{"formula": "F interstitial close to the Si(001)/Si4O5N2 interface", "case": "depth of 0.6 Å in amorphous Si4O5N2 from interface 2, 1 Si neighbor(s) in charge state +1, 1 Si neighbor(s) in charge state -1", "xc": "TASK", "remark": "one site in one model; includes a wider rearrangement of the stack; its rebonding leaves an atom further out short of a bond; the same calculation in HSE06 missed its lab check", "thermodynamic charge-state transition energy (+1/0) from the top of the silicon valence band [eV]": 0.30}
{"formula": "V_O near the SiO2/Si(001) interface", "case": "5.3 angstroms inside the SiO2 (amorphous) from interface 1", "xc": "HSE", "remark": "one site in one model; one charge is only metastable; this method missed its lab check", "thermodynamic charge-state transition energy (+2/0) from the top of the silicon valence band [eV]": -1.60, "thermodynamic charge-state transition energy (+1/0) from the top of the silicon valence band [eV]": -3.20}